Relaxed structures from a DFT study of the aqueous oxidation of the Si-Si bond of SiF3-Si(GeH3)3 (a cluster model of SiGe) by H2O2; 3 further explicit waters, multistep oxidation

They can include metastable forms and fragments. Learned potentials proposed many of the starting structures.

The products' complex (3 F, 3 Ge, 17 H, 5 O and 2 Si atoms, singlet), relaxed in B3LYP-D4 in a continuum of water:
30
pbc="F F F"
F 1.787 0.093 2.243
Si 0.209 0.771 2.148
F 0.007 0.407 3.733
F -1.338 1.497 2.143
Si -1.383 -0.574 -0.135
Ge -1.426 1.303 -1.626
Ge -3.537 -0.93 0.85
Ge -0.712 -2.5 -1.393
O 0.918 2.217 1.676
O -0.22 -0.362 1.027
O 2.422 -0.033 -1.586
O 2.44 2.237 -0.551
O 2.61 -1.63 0.349
H -2.598 1.162 -2.623
H -1.594 2.642 -0.878
H -0.121 1.381 -2.451
H -4.481 -1.622 -0.158
H -4.207 0.387 1.295
H -3.416 -1.843 2.091
H -1.898 -3.11 -2.17
H 0.384 -2.137 -2.422
H -0.132 -3.59 -0.463
H 2.259 -1.093 1.098
H 1.924 2.243 0.3
H 1.575 -0.151 -2.055
H 2.421 0.933 -1.147
H 0.279 2.937 1.557
H 3.345 2.496 -0.315
H 2.015 -2.394 0.276
H 2.469 -0.741 -0.814

The reactants' complex (3 F, 3 Ge, 17 H, 5 O and 2 Si atoms, singlet), relaxed in B3LYP-D4 in a continuum of water:
30
pbc="F F F"
F -0.965 -1.667 -0.268
Si -1.713 -0.3 0.128
F -3.006 -0.875 0.92
F -2.393 0.267 -1.215
Si -0.619 1.195 1.523
Ge -0.212 3.249 0.366
Ge 1.357 0.131 2.366
Ge -2.135 1.551 3.345
O 1.665 0.42 -1.434
O 0.244 0.589 -1.581
O 1.867 -2.154 -0.523
O -0.251 -0.846 -3.76
O 0.909 -3.166 -2.923
H 1.169 3.245 -0.312
H -1.305 3.49 -0.692
H -0.257 4.402 1.39
H 2.583 0.441 1.491
H 1.148 -1.395 2.427
H 1.617 0.651 3.794
H -2.383 0.235 4.109
H -1.526 2.58 4.318
H -3.488 2.089 2.837
H 1.748 -0.491 -1.049
H 0.049 0.103 -2.437
H 2.737 -2.418 -0.183
H 1.253 -2.276 0.219
H 0.226 -0.551 -4.551
H 0.155 -1.719 -3.52
H 1.255 -2.903 -2.039
H 0.27 -3.874 -2.745

The products' complex (3 F, 3 Ge, 17 H, 5 O and 2 Si atoms, singlet), relaxed in B3LYP-D4 in a continuum of water:
30
pbc="F F F"
F -1.79 1.532 -1.487
Si -0.227 1.136 -2.003
F 1.36 0.764 -2.614
F -0.026 2.661 -2.564
Si -0.142 0.906 1.112
Ge -2.43 0.325 1.533
Ge 1.287 -0.582 2.327
Ge 0.228 3.157 1.845
O 0.776 -2.917 -0.646
O 0.292 0.783 -0.478
O -0.875 -0.057 -2.989
O 2.565 -1.266 -1.296
O -1.492 -2.232 -1.456
H -2.864 -0.95 0.773
H -2.608 0.032 3.041
H -3.414 1.451 1.155
H 0.848 -2.059 2.179
H 2.743 -0.479 1.819
H 1.277 -0.252 3.835
H -0.162 3.323 3.329
H 1.712 3.561 1.693
H -0.617 4.149 1.015
H 0.754 -2.939 0.329
H -2.025 -1.915 -0.707
H -0.181 -2.608 -0.977
H -0.224 -0.473 -3.575
H 2.165 -0.492 -1.756
H 2.941 -0.907 -0.475
H -1.376 -1.443 -2.043
H 1.503 -2.208 -0.919

An intermediate (3 F, 3 Ge, 17 H, 5 O and 2 Si atoms, singlet), relaxed in B3LYP-D4 in a continuum of water:
30
pbc="F F F"
F -1.444 0.837 -3.182
Si -0.463 0.965 -1.877
F 1.083 1.299 -2.372
F -0.777 2.629 -1.746
Si -1.173 0.648 0.351
Ge 0.535 1.43 1.833
Ge -1.871 -1.574 0.886
Ge -3.071 2.065 0.708
O 0.367 -1.312 -3.186
O -0.116 -0.803 -1.9
O 3.348 0.385 -0.972
O 1.921 -1.711 -0.591
O 1.77 -2.269 1.921
H 0.116 1.225 3.305
H 1.882 0.709 1.62
H 0.771 2.941 1.612
H -3.111 -1.942 0.041
H -0.796 -2.646 0.622
H -2.28 -1.669 2.374
H -4.121 1.879 -0.41
H -2.665 3.554 0.736
H -3.757 1.737 2.053
H -0.4 -1.833 -3.485
H 1.043 -1.4 -1.004
H 3.424 0.881 -0.14
H 2.696 0.884 -1.501
H 1.804 -1.909 0.405
H 2.556 -0.908 -0.69
H 1.829 -1.452 2.444
H 0.901 -2.642 2.144

An intermediate (3 F, 3 Ge, 17 H, 5 O and 2 Si atoms, singlet), relaxed in B3LYP-D4 in a continuum of water:
30
pbc="F F F"
F 1.833 -1.705 -0.813
Si 1.517 -0.268 0.033
F 3.022 -0.286 0.681
F 1.262 1.299 0.734
Si -0.335 -1.151 1.155
Ge -0.38 -0.45 3.44
Ge -0.352 -3.537 1.038
Ge -2.316 -0.361 0.066
O -0.636 3.127 1.289
O -1.178 3.398 -0.013
O 1.444 -0.578 -3.802
O 1.41 0.529 -1.501
O 0.844 2.95 -1.823
H 0.903 -0.897 4.175
H -1.586 -1.072 4.179
H -0.488 1.084 3.557
H 0.97 -4.132 1.572
H -1.508 -4.126 1.876
H -0.533 -4.018 -0.418
H -2.143 -0.348 -1.468
H -2.684 1.073 0.513
H -3.524 -1.262 0.403
H -1.887 2.731 -0.103
H 0.05 2.442 1.104
H 0.776 -1.278 -3.882
H 2.288 -1.015 -4.005
H 1.173 1.543 -1.627
H 1.444 0.032 -2.398
H 0.534 3.116 -2.727
H 0.08 3.16 -1.232
